Calculated properties

Al(CH3CH(CH2)CH3)(iPr-amd) adsorbed on Al/Cu-terminated η2-CuAl(001) (axes b < c < a), iPr-amd: N,N'-diisopropylacetamidinate; rev-vdW-DF2; nearest surface Cu distance from adsorbate Al: 2.40 Å; minimum Al-Al bond length between adsorbate and surface: 2.85 Å; nearest surface Al distance from adsorbate C: 2.10 Å; nearest surface Al distance from adsorbate N: 2.01 Å; max. Al-C bond length (adsorbate): 2.53 Å; max. C-C bond length (adsorbate): 1.55 Å
adsorbed AlClI on θ-CuAl2(101) with mixed Al/Cu termination; rev-vdW-DF2; nearest surface Cu distance from adsorbate Al: 2.35 Å; minimum Al-Al bond length between adsorbate and surface: 2.75 Å; nearest surface Al distance from adsorbate I: 2.97 Å; r(Al–Cl) within the adsorbate: 2.12 Å; r(Al–I) within the adsorbate: 2.64 Å